First-principles data

Task: estimate the DD-PBE0 on HSE06 geometries result for the beryllium–vacancy complex (Be_Ga–V_N) in GaN (charge +1, spin 1/2, about C3v symmetry, nucleus: Ga with 3 N at 1.90 to 1.91 Å, with the most spin, mean of 3 alike) (remark: this charge is never the stable one; the isotropic part lacks core polarization).
Answer: isotropic hyperfine parameter a(⁶⁹Ga) 159 MHz and axial hyperfine coupling constant b of ⁶⁹Ga (with A∥ = a + 2b) 35.0 MHz

Task: estimate the PBEsol on HSE06 geometries result for the carbon–magnesium complex (C_O–Mg_Ga) in monoclinic Ga2O3 (charge +2, spin 1/2, on the O site with 3 Ga at a mean 1.91 Å and the Ga site with 6 O at a mean 2.00 Å, about C1 symmetry, nucleus: Ga with 4 O at 1.79 to 1.95 Å, 2.59 Å from the atom with the most spin) (remark: the isotropic part lacks core polarization).
Answer: isotropic hyperfine parameter a(⁶⁹Ga) 156 MHz and axial hyperfine coupling constant b of ⁶⁹Ga (with A∥ = a + 2b) 7.32 MHz